With r2SCAN-D4//ωB97X-D3(BJ), we obtain for gaseous SiHBr3 (name: tribromosilane) (remark: not checked against measurements) an adiabatic electron affinity of 1.12 eV and an anion vertical electron detachment energy (VEDE) of 2.78 eV.
With ωB97M-V//ωB97X-D3(BJ), we obtain for gaseous HfCp(OH)3 (name: (cyclopentadienyl)trihydroxohafnium) (remark: not checked against measurements; the ion is at best metastable) an adiabatic electron affinity of -0.81 eV and an anion vertical electron detachment energy (VEDE) of 1.04 eV.
Calculations on gaseous IrMe2 (name: dimethyliridium) with r2SCAN-D4//ωB97X-D3(BJ) (remark: not checked against measurements; a ground state's spin is unsure) yield an adiabatic electron affinity of 1.00 eV and an anion vertical electron detachment energy (VEDE) of 0.94 eV.
With ωB97M-V//ωB97X-D3(BJ), we obtain for gaseous Ge(CH2Ph)Cl2 (name: (benzyl)dichlorogermanium) (remark: not checked against measurements) an adiabatic electron affinity of 3.12 eV.
Calculations on gaseous MoMe(CO) (name: carbonyl(methyl)molybdenum) with CCSD(T)//ωB97X-D3(BJ) (remark: not checked against measurements; a ground state's spin is unsure) yield an adiabatic electron affinity of 0.99 eV and an anion vertical electron detachment energy (VEDE) of 1.27 eV.
Calculations on gaseous WOCl4(AsH3) (name: (arsine)tetrachlorooxotungsten) with ωB97M-V//ωB97X-D3(BJ) (remark: not checked against measurements; far from the other functionals) yield an adiabatic electron affinity of 3.70 eV.
With PBE0-D3(BJ)//ωB97X-D3(BJ), we obtain for gaseous Si(nBu)Cl2 (name: butyldichlorosilicon) (remark: this method's mean absolute error is over its lab check's limit) an adiabatic electron affinity of 2.08 eV.
Calculations on gaseous CF3Cl (name: chlorotrifluoromethane) with CCSD(T)//ωB97X-D3(BJ) (remark: not checked against measurements) yield an electron affinity (adiabatic, anion much stretched) of 0.32 eV.